Formula; Case; Theory; Remark; Result
amorphous indium gallium zinc oxide with an atomic ratio of In:Ga:Zn = 2:3:1; "O atom (bonded to 1 In, 1 Ga and 1 Zn; to 2 In, 1 Ga and 1 Zn without the defect; 3.19 Å from the defect) at an O vacancy (charge +2; the missing O was bonded to 2 In and 2 Ga; nearest metals Ga at 2.4 Å, In at 2.5 Å, Ga at 2.6 Å, In at 2.9 Å and In at 3.6 Å)"; HSE06 on r2SCAN geometries; "such values missed their lab check; a learned potential made the glass"; ¹⁷O quadrupole coupling constant (C_Q) 4.14 MHz
amorphous In-Ga-O with In:Ga = 1:5; "O atom (bonded to 1 In and 2 Ga; 2.52 Å from the defect) at an O vacancy holding one H (charge -1; as H on metal; the missing O was bonded to 1 In and 2 Ga; nearest metals Ga at 1.3 Å, Ga at 1.8 Å, In at 2.4 Å, Ga at 3.1 Å and Ga at 3.6 Å)"; DFT (r2SCAN); "such values missed their lab check; a learned potential made the glass; the structure isn't a minimum in HSE06; it may ionize in a larger cell; metals trap two of the electrons, and in HSE06 such forms are almost never as stable as charge +1"; "¹⁷O quadrupole coupling constant (C_Q) 4.10 MHz; EFG asymmetry parameter η 0.54"
amorphous In-Ga-Zn oxide (In:Ga:Zn = 3:1:1); "O atom (bonded to 3 In; to 4 In without the defect; 1.82 Å from the defect) at interstitial H (charge -1; as a hydroxyl; nearest metals In at 2.7 Å, In at 2.7 Å, In at 2.7 Å, In at 2.8 Å and Ga at 3.1 Å)"; HSE06 on r2SCAN geometries; "such values missed their lab check; a learned potential made the glass; metals trap two of the electrons, and in HSE06 such forms are almost never as stable as charge +1; includes a lasting rearrangement of the glass"; ¹⁷O quadrupole coupling constant (C_Q) -2.98 MHz
amorphous indium gallium zinc oxide with an atomic ratio of In:Ga:Zn = 2:1:3; O atom (bonded to 3 In at 2.08 to 2.22 Å), defect-free quenched configuration #5; DFT (r2SCAN); "such values missed their lab check; a learned potential made the glass"; "¹⁷O quadrupole coupling constant (C_Q) 3.50 MHz; EFG asymmetry parameter η 0.28"
amorphous InGaZnO4 of low density (4.75 g/cm³); "O atom (bonded to 2 In and 1 Ga; 3.85 Å from the defect) at two interstitial H from a split H2 (charge 0; as one H on metal and a hydroxyl; the metals nearest to either H are Zn at 1.9 Å, In at 1.9 Å, Ga at 2.4 Å, In at 2.5 Å and Zn at 3.2 Å)"; LAK on r2SCAN geometries; "such values missed their lab check; a learned potential made the glass"; ¹⁷O quadrupole coupling constant (C_Q) 4.20 MHz
amorphous In-Zn-O with In:Zn = 1:2; O atom (bonded to 2 In and 2 Zn at 1.96 to 2.24 Å), defect-free quenched configuration #5; DFT (r2SCAN); "such values missed their lab check; a learned potential made the glass"; "¹⁷O quadrupole coupling constant (C_Q) -1.72 MHz; EFG asymmetry parameter η 0.65"
amorphous In-Zn-O with In:Zn = 2:1; "O atom (bonded to 1 In and 2 Zn; 1.97 Å from the defect) at interstitial H (charge +1; as a hydroxyl; nearest metals Zn at 2.4 Å, In at 2.5 Å, Zn at 2.5 Å, In at 2.9 Å and Zn at 3.1 Å)"; LAK on r2SCAN geometries; "such values missed their lab check; a learned potential made the glass"; ¹⁷O quadrupole coupling constant (C_Q) 3.90 MHz
amorphous Ga-Zn oxide (Ga:Zn = 1:1); "O atom (bonded to 2 Ga and 1 Zn; to 3 Ga and 1 Zn without the defect; 1.86 Å from the defect) at an O vacancy (charge +2; the missing O was bonded to 2 Ga and 1 Zn; nearest metals Ga at 1.6 Å, Ga at 2.0 Å, Zn at 2.0 Å, Zn at 3.0 Å and Zn at 3.4 Å)"; LAK on r2SCAN geometries; "such values missed their lab check; a learned potential made the glass; includes a lasting rearrangement of the glass"; ¹⁷O quadrupole coupling constant (C_Q) 5.04 MHz